Calculated properties

We ran r2SCAN ΔSCF on r2SCAN+rVV10 geometries on a surface Hf atom (bonded to 5 O and 2 F, and to N of the adsorbate; 1.3 Å below the adsorbate-free surface's top heavy atom) beside intact adsorbed N2H4 on fluorinated monoclinic HfO2(001), with 7.6 bridging F per nm² (coverage 0.95 per nm²) (remark: its lab check passed, but had no case like this; one of several forms of this termination; the surface is metastable, as it has a lower form; its calibration, in a metal, may not carry over; less sure for a transition metal in a compound) and found that its core-level Hf 4f7/2 binding energy (from the vacuum level of the adsorbate-free surface, calibrated to one measured line) is 22.97 eV.